First-principles data

1. trigonal TaTi2SiC4 (#156): OFR2 volume 12.7 Å³ per atom
2. orthorhombic BeZn3S2TeSe (#38): rSCAN (remark: doubtful: it includes the strain energy of another functional's geometry) energy of formation -0.82 eV per atom
3. Ba3SrBi2O (Immm): MACE-MPA-0 (machine-learned potential) volume 36.6 Å³ per atom
4. tetragonal Au2CdSiTe4 (#121): PET-OMAD-S+D3(BJ) (machine-learned potential) volume 29.3 Å³ per atom
5. trigonal La2Ag2SiZn (#156): PET-OMat-S (machine-learned potential) volume 24.2 Å³ per atom
6. tetragonal Y2TiInN (#123): r2SCAN density of states within about 0.2 eV of the Fermi level 0.369 states/eV per atom, spin polarisation near the Fermi level 9.41 %, largest spin moment on one atom 0.957 μB, Drude plasma energy (mean over directions) 1.913 eV, Drude plasma energy (in the basal plane) 1.733 eV, Drude plasma energy (along c) 2.231 eV
7. orthorhombic V3Ag (#65): SCAN volume 14.1 Å³ per atom
8. CsNa2BiBr6 (R3), -2.4% biaxial strain in the (0001) plane: PBEsol static permittivity 8.3